Computed values

W2ReSi6 (C2/m), H(i) defect | r²SCAN | binding energy Eb of one inserted H atom -2.07 eV | relaxation volume of one H interstitial 3.6 Å^3 | Δμ_tot of the cell upon incorporation of a single H atom 0.00 μB
Cr4BeB4 (C2/m), H(i) defect | r²SCAN (remark: in a cell of 36 atoms) | binding energy Eb of one inserted H atom -1.01 eV | relaxation volume of one H interstitial 3.1 Å^3
Ti6Nb2C7 (P4332), H(i) defect | r²SCAN | binding energy Eb of one inserted H atom 0.85 eV | relaxation volume of one H interstitial -0.2 Å^3 | Δμ_tot of the cell upon incorporation of a single H atom 0.00 μB
Sc7Hf12TiMo4N24 (C2), H(i) defect | r²SCAN | binding energy Eb of one inserted H atom -1.71 eV | relaxation volume of one H interstitial 4.3 Å^3 | Δμ_tot of the cell upon incorporation of a single H atom 0.73 μB
TlPb15Te16 (Im-3m), H(i) defect | r²SCAN | binding energy Eb of one inserted H atom -0.48 eV | relaxation volume of one H interstitial 21.5 Å^3 | Δμ_tot of the cell upon incorporation of a single H atom 0.00 μB
M'-LuTaO4 (P2/c), interstitial H | r²SCAN | binding energy Eb of one inserted H atom -2.26 eV | relaxation volume of one H interstitial 21.2 Å^3 | Δμ_tot of the cell upon incorporation of a single H atom 1 μB
TiWC2 (P63/mmc), H(i) defect | r²SCAN (remark: in a cell of 24 atoms) | binding energy Eb of one inserted H atom -1.53 eV | relaxation volume of one H interstitial 2.5 Å^3
NaAuIn4 (Cmcm), H(i) defect | r²SCAN | binding energy Eb of one inserted H atom -0.55 eV | relaxation volume of one H interstitial 7.7 Å^3 | Δμ_tot of the cell upon incorporation of a single H atom 0.00 μB